1. one In atom on free-standing monolayer 1H-MoS2 with one S vacancy in the upper face, where it lands from below: r2SCAN+rVV10 Bader charge on the In atom 0.73 e, m_Hirshfeld(In) 0.01 μ_B, total spin moment M_tot 1 μ_B, nearest-neighbor In–S distance 2.84 Å
2. capacitor at V = 0 (film: wurtzite AlN (0001), both electrodes: IrO2 (101) with O termination), film thickness 8 cation planes, misfit strain taken up by rutile IrO2, no domain walls: r2SCAN+rVV10 (remark: not checked against measurements) mean cation–anion relative polar displacement along the plane normal in the bulk 0.59 Å
3. amorphous In-Ga-Zn oxide (In:Ga:Zn = 1:4:1), Ga atom (with a share of the trapped electrons; neighbours O at 1.85, 1.88 and 2.08 Å; nearest metal In at 2.65 Å; 3.49 Å from the defect) at interstitial H (charge -1; as a hydroxyl; nearest metals Ga at 2.4 Å, In at 2.4 Å, Ga at 2.6 Å, Ga at 2.7 Å and Ga at 3.3 Å): r2SCAN ΔSCF (remark: not checked against measurements; a learned potential made the glass; metals trap two of the electrons, and in HSE06 such forms are almost never as stable as charge +1; includes a lasting rearrangement of the glass; without the cell's charged background, about 0.2 eV higher per unit of positive charge) XPS chemical shift ΔEb of the Ga 2p level relative to its mean in the defect-free film -0.71 eV
4. the gas-phase insertion YCl3 + SiH2 → Y(SiH2Cl)Cl2: PW6B95-D3(BJ)//ωB97X-D3(BJ) (remark: the same calculation in ωB97M-V missed its lab check on transition metals' reaction enthalpies; the bond is only partly broken in the product) ΔrH(298 K) -168.0 kJ mol⁻¹
5. clean (0001) surface of cobalt, surface Co atom (bonded to 9 Co, and to Al of the adsorbate; level with the adsorbate-free surface's top heavy atom; one of 3 alike) beside reacted AlEt3 (split into C4H10Al (on Co) and C2H5 (on Co)), 1.19 nm⁻² coverage: r2SCAN+rVV10 (remark: other products may be lower) shortest Co–Co bond length 2.38 Å, length of the longest cobalt–cobalt bond 2.50 Å, substrate–adsorbate bond distance d(Co–Al) 2.49 Å
6. clean (100) surface of MgO, Si atom (bonded to 3 Cl and Si) of intact adsorbed Si2Cl6, 0.71 nm⁻² coverage: r2SCAN ΔSCF on r2SCAN+rVV10 geometries (remark: its lab check passed, but had no case like this; a bond of the surface opens) Si 2p3/2 XPS binding energy referred to the vacuum level of the surface before adsorption and calibrated to a single measured peak 107.15 eV
7. the Σ3 (552)/(112)[1-10] asymmetric tilt grain boundary in CsCl-type RhAl: DFT-PBEsol (remark: not checked against measurements) work of separation (W_sep) 3.32 J/m2
8. the reaction CH3O* → HCHO* + H* on Si-terminated CoSi2(111): RPBE//rev-vdW-DF2 (remark: not checked against measurements) ΔrE for separately adsorbed species 0.66 eV
9. amorphous indium gallium zinc oxide with an atomic ratio of In:Ga:Zn = 1:3:2, O atom (bonded to 2 Ga and 1 Zn; 3.09 Å from the defect) at interstitial H (charge -1; as a hydroxyl; nearest metals Zn at 2.6 Å, Ga at 2.6 Å, Ga at 2.7 Å, In at 3.3 Å and In at 3.3 Å): DFT (r2SCAN) (remark: such values missed their lab check; a learned potential made the glass; metals trap two of the electrons, and in HSE06 such forms are almost never as stable as charge +1) electric quadrupole coupling constant C_Q of the O-17 nucleus 5.04 MHz, electric-field-gradient (EFG) asymmetry η 0.75
10. beta-trisilicon tetranitride, hydrogen interstitial defect neighboring germanium replacing silicon (H_i–Ge_Si), charge +1, atom: Si with 4 N at 1.70 to 1.81 Å, 2.2 Å from the defect: PBEsol ΔSCF on r2SCAN geometries (remark: such values missed their lab check; the frozen core may make Si's shifts 10 to 20% too large) Si 2p core-level shift relative to the perfect crystal 0.85 eV
11. the gas-phase ion-pair formation e⁻ + HfF4(py) → HfF4⁻ + pyridine⁺ + e⁻, py: pyridine: B2GP-PLYP-D3(BJ)//ωB97X-D3(BJ) (remark: not checked against measurements) thermodynamic threshold (T = 0 K) 9.93 eV
12. amorphous SiO2 surface with an OH density of 4.1 nm⁻², reaction O-H* + CoCp(CO)2 → O-Co(CO)2* + CpH (CoCp(CO)2 = dicarbonyl(cyclopentadienyl)cobalt), 10 Pa gas pressure, 1.45 nm² cell: transition-state theory on rev-vdW-DF2//r2SCAN+rVV10 (remark: not checked against measurements; one patch of a glass that a learned potential made; other bonds change too; the slab has a lower form) Ea for desorption of the gaseous product (Arrhenius, 250 °C) 0.38 eV, 250 °C desorption rate constant of the gaseous product, as log10(k/s⁻¹) 12.5
13. bond-breaking step that turns adsorbed SiH2F into adsorbed SiHF plus hydrogen adatom on Co/Si-terminated CoSi(100): optB88-vdW//rev-vdW-DF2 (remark: not checked against measurements) ΔrE for separately adsorbed species 0.30 eV
14. glassy Ga2O3, Ga atom (bonded to 4 O; 3.88 Å from the defect) at interstitial H (charge -1; as H on metal; nearest metals Ga at 1.6 Å, Ga at 2.0 Å, Ga at 2.7 Å, Ga at 2.8 Å and Ga at 3.2 Å): HSE06 on r2SCAN geometries (remark: such values missed their lab check; a learned potential made the glass; usually not the lowest form at this charge) ⁷¹Ga NMR quadrupolar coupling parameter C_Q 17.1 MHz
15. Al(C2H5)3* on Al-terminated RuAl(100) precovered by C2H5* at 4.7 nm⁻², 1.07 nm² surface supercell: rev-vdW-DF2 (remark: this method missed its lab check on clean surfaces) E_ads (negative if bound) -0.68 eV
16. dissociation of adsorbed CH3N into adsorbed CH2N and an adsorbed H atom on Ni-terminated δ-Ni2Si(100) (axes b < a < c): rev-vdW-DF2 (remark: not checked against measurements) ΔrE for separately adsorbed species 0.29 eV
17. amorphous In-Ga oxide (In:Ga = 3:1), O atom (bonded to 2 In and 1 Ga at 1.88 to 2.24 Å), defect-free, quenched sample 3: HSE06 on r2SCAN geometries (remark: such values missed their lab check; a learned potential made the glass) electric quadrupole coupling constant C_Q of the O-17 nucleus 3.52 MHz
18. amorphous Si40O40N18C10H14 cell representing SiOCN with 11 at.% H, one NH3 molecule, saddle point at one simulation cell's bottleneck, Si10N3O7 ring, centered 2.12 Å from the closest atom of the pristine glass, closest contact H···H = 1.96 Å: r2SCAN+rVV10 (remark: the glass is a bond-switching model) harmonic wavenumber ν̃ of the highest-frequency guest mode in a rigid glass matrix 3620 cm^-1, harmonic wavenumber ν̃ of the 2nd highest guest mode in a rigid glass matrix 3590 cm^-1, 3rd highest guest harmonic frequency in the frozen-host approximation 3470 cm^-1, 4th highest guest harmonic frequency in the frozen-host approximation 1640 cm^-1, 5th highest guest harmonic frequency in the frozen-host approximation 1620 cm^-1, 6th highest guest harmonic frequency in the frozen-host approximation 1080 cm^-1
19. low-density amorphous InGaZnO4 (5.24 g/cm³), Ga atom (bonded to 4 O; 3.76 Å from the defect) at interstitial H (charge -1; as H on metal; nearest metals Zn at 1.8 Å, In at 1.9 Å, In at 2.8 Å, Ga at 2.8 Å and In at 3.1 Å): LAK on r2SCAN geometries (remark: such values missed their lab check; a learned potential made the glass; usually not the lowest form at this charge) ⁷¹Ga NMR quadrupolar coupling parameter C_Q -15.0 MHz
20. a 2-atom W cluster on monolayer 1T-HfS2, lowest form found, unreacted with the surface: HSE06+D3(BJ)//r2SCAN+rVV10 (remark: the same calculation in r2SCAN+rVV10 missed its lab check; rests on an intact structure that is metastable against reacting with the surface) binding energy per atom relative to isolated adatoms (positive = bound) -0.52 eV, ΔE for detaching one adatom to infinite separation on the surface -1.04 eV, binding energy per atom relative to free atoms (positive = bound) 3.96 eV
21. clean (-111) face of ZrO2 in the monoclinic phase, N atom (bonded to 2 C and Si, and to Zr of the surface; one of 2 alike) of intact adsorbed SiMe2(NMe2)2, 0.75 nm⁻² coverage: HSE06 ΔSCF on r2SCAN+rVV10 geometries (remark: its lab check passed, but had no case like this) N 1s XPS binding energy referred to the vacuum level of the surface before adsorption and calibrated to a single measured peak 404.56 eV
22. (2×1)-reconstructed Si0.25Ge0.75(001) surface terminated with hydrogen except at the reaction site, band of the umbrella of GeH3 bonded to Si (2 modes per cell) at the reacting site after the step Ge2H6(g) → GeH3* + GeH3* (at the two atoms of one dimer (bare Si and bare Si)), 2.5 nm² supercell: DFT-PBEsol (remark: the product may have lower forms) intensity-weighted band centre (harmonic) 734 cm^-1
23. cubic PtAl [P213], free-standing (111) nanofilm (thickness 1.69 nm), asymmetric slab of 24 atomic layers, Pt-terminated top surface cut 0.87 Å above the next Al layer: PBEsol on rescaled r2SCAN geometries (remark: not checked against measurements) energy per atom relative to the bulk crystal at 0 K 0.228 eV/atom, excess energy normalized by the nominal surface area at 0 K 2.13 J/m2
24. Ta(NH2)(HF)F(ads) → Ta(NH2)F(ads) + HF(ads) on ε-TaN(10-11) (N termination): harmonic transition-state theory on RPBE//rev-vdW-DF2 (remark: freeing the products takes more than this barrier; a reactant or product has no intact minimum) log₁₀ of the forward rate constant kf (s⁻¹) at 200 °C 13.0, log₁₀ of the forward rate constant kf (s⁻¹) at 300 °C 13.1, log₁₀ of the forward rate constant kf (s⁻¹) at 400 °C 13.0